Computed values

We ran r2SCAN+U on orthorhombic Ac4NiPdO8 (space group Cmmm) and found that its density is 9.42 g/cm³ and its energy above competing phases is 109 meV/atom. We ran DFT-r2SCAN on Sr5Fe6O18 (space group R3m) and found that its density is 4.95 g/cm³ and its cohesive energy is 5.09 eV/atom. When Yb2NiH (space group Cmcm) is calculated with DFT-r2SCAN, the density is 9.12 g/cm³, the energy above competing phases is 37 meV/atom, the cohesive energy is 3.13 eV/atom and the states at Fermi level is 1.17 per eV per atom. We ran DFT-r2SCAN on rhombohedral TiVMo2O6 (space group R3) and found that its density is 5.94 g/cm³, its energy above competing phases is 99 meV/atom and its cohesive energy is 6.12 eV/atom. We ran DFT-PBE on tetragonal LaPtI (space group P4/nmm) and found that its density is 7.72 g/cm³, its energy above competing phases is 49 meV/atom, its cohesive energy is 4.95 eV/atom and its states at Fermi level is 0.34 per eV per atom. In the lab, FeSbO4 (rutile, P42/mnm) shows a density of 6 g/cm³ (powder). We ran r2SCAN+U on orthorhombic ferric antimonate (space group Cmmm) and found that its density is 6.01 g/cm³ and its energy above competing phases is -75 meV/atom. When Gd2CuGe6 (space group C2/m) is calculated with r2SCAN+rVV10, the density is 7.77 g/cm³, the energy above competing phases is -22 meV/atom, the cohesive energy is 4.65 eV/atom and the states at Fermi level is 0.19 per eV per atom. We ran DFT-r2SCAN on tetragonal Mn2NBr (space group I-42d) and found that its density is 4.59 g/cm³, its energy above competing phases is 160 meV/atom and its cohesive energy is 3.81 eV/atom. When Tl2GeBr6 (space group Fm-3m) is calculated with rev-vdW-DF2, the density is 5.95 g/cm³ and the energy above competing phases is 25 meV/atom. When monoclinic BaPbO2 (space group Cc) is calculated with r2SCAN+rVV10, the density is 7.89 g/cm³ and the cohesive energy is 4.87 eV/atom. We ran r2SCAN+rVV10 on CrBrCl (space group Pmn21) and found that its density is 3.82 g/cm³ and its cohesive energy is 3.38 eV/atom. We ran r2SCAN+U on tetragonal Ba3Fe3O7 (space group P4/mmm) and found that its density is 5.48 g/cm³.